Q: What does LAK ΔSCF on r2SCAN geometries give for a Zn atom (with a share of the trapped electrons; neighbours O at 1.98, 2.06 and 2.13 Å; nearest metal Ga at 2.44 Å; 1.72 Å from the defect) at an O vacancy holding one H (charge -1; as H on metal; the missing O was bonded to 2 Ga and 2 Zn; nearest metals Ga at 1.6 Å, Zn at 1.7 Å, Zn at 2.0 Å, Ga at 2.5 Å and Zn at 3.4 Å) in amorphous phase of InGaZnO₄ (3 K/ps quench) (remark: not checked against measurements; a learned potential made the glass; it may ionize in a larger cell; metals trap two of the electrons, and in HSE06 such forms are almost never as stable as charge +1; without the cell's charged background, about 0.2 eV higher per unit of positive charge)?
A: The zinc 2p core-level binding energy minus its mean value in the film without defects is -0.15 eV.